Crystal; Symmetry; Case; Method; Remark; Work function [eV]; measured
orthorhombic Ta3CN2; Ama2, No. 40; (010) surface, 4.5 Å thick film; DFT-PBEsol; -; 4.36; -
Cs (caesium); -; (110) surface slab, ca. 8 Å thick; PBE+SOC; -; 0.52; -
hcp Ag; P63/mmc; (0001) surface, 4.8 Å film; LDA+SOC; -; 4.84; Ag (Fm-3m): work function 4.74 eV
B2 MgY; -; (110) surface, 8.1 Å thick film; DFT (LDA); -; 3.83; -
monoclinic YSc4N5; C2/m, No. 12; (100) surface, 4.7 Å thick film; DFT-PBE; -; 3.78; -
GeBi2Te4; -; neutral Bi on the Te site (Bi_Te) (next to 3 Ge) in a sheet, +1% in-plane biaxial strain, 28-atom supercell; DFT-PBEsol; doubtful; 4.81; -
TaWMoS6; -; atomically thin sheet; DFT-PBEsol; -; 5.77; -
orthorhombic PtPdGe2; Pmn2_1, No. 31; (100) surface, 7.3 Å thick film; DFT-PBEsol; -; 4.69; -
monoclinic Cu2Al3; C2/m, No. 12; (010) surface, 17.5 Å thick film; DFT-r2SCAN; -; 4.15; -
rock-salt yttrium monoarsenide; Fm-3m, No. 225; (001) surface, 11.7 Å thick film; DFT-PBE; -; 3.94; -
orthorhombic Co2Si (dicobalt silicide); Pnma, No. 62; (001) surface, 3.5 Å thick film; DFT-PBEsol; -; 4.53; -
WMoSi4; C2/m; (100) surface, 11.7 Å film; DFT-PBEsol; -; 4.51; -